Q: What does PET-OMat-S (machine-learned potential) give for Mo$_4$Si$_2$CN in P$\bar{3}$m1, no. 164?
A: The c$_{44}$ is 117.7 GPa, the ν$_H$ is 0.355, the longitudinal wave speed c$_L$ in a polycrystal is 6.409 km/s, the polycrystalline shear wave velocity is 3.042 km/s and the Debye temperature (elastic) is 438.1 K.

Q: What does r²SCAN+rVV10 give for Al$_3$Cu$_4$Mo in P4/mmm, no. 123 (with the lattice vectors of MoRu$_4$Al$_3$)?
A: The calculated energy band gap is 0.00 eV.

Task: estimate the PET-OMat-S (machine-learned potential) result for GaRuGe in F$\bar{4}$3m, no. 216.
Answer: bulk modulus B 118 GPa

Task: estimate the LAK result for La3In2 in Immm.
Answer: DOS near E$_F$ (about ±0.2 eV) 0.727 states/eV per atom

Task: estimate the DFT (r2SCAN) result for TcRbF$_6$ in Fm$\bar{3}$m, no. 225 (under biaxial strain of +2% in the (110) plane) (remark: doubtful: the average over energy may be far from the value at the Fermi level itself, and can even change the other way).
Answer: DOS near E$_F$ (about ±0.2 eV) 2.080 states/eV per atom

Task: estimate the optB86b-vdW result for AuGaSSe in Cm.
Answer: calculated energy band gap 0.00 eV

Task: estimate the hybrid DFT (HSE06) result for FePd in I41/amd (+1% biaxial strain in the (001) plane).
Answer: lowest optical-branch frequency at the BZ center (negative for an imaginary mode) -213.6 cm-1

Task: estimate the PET-OMat-S+D3(BJ) (machine-learned potential) result for Zn$_4$Be$_4$S$_7$Se in P3m1, no. 156.
Answer: formation energy per atom -0.92 eV atom⁻¹

Q: What does PET-OMAD-S (machine-learned potential) give for Ni$_2$Ta in Immm, no. 71?
A: The bulk modulus B is 214 GPa.

Task: estimate the HISS result for NbTaCa$_4$N$_6$ in C2, no. 5.
Answer: lowest optical-branch frequency at the BZ center (negative for an imaginary mode) -107.8 cm-1

Q: What does MS0 give for AlZn$_2$La$_3$Mg$_3$ in P$\bar{6}$2m, no. 189?
A: The DOS near E$_F$ (about ±0.2 eV) is 0.711 states/eV per atom.

Q: What does r²SCAN+D3(BJ) give for Zr$_2$PSeS in P2/m, no. 10?
A: The DOS near E$_F$ (about ±0.4 eV) is 0.309 states/eV per atom, the maximum zone-centre vibrational frequency of the computational cell is 387.3 cm-1 and the mixing energy relative to Zr$_2$PS$_2$ and Zr$_2$PSe$_2$ in the R$\bar{3}$m structure is 0.220 meV per atom.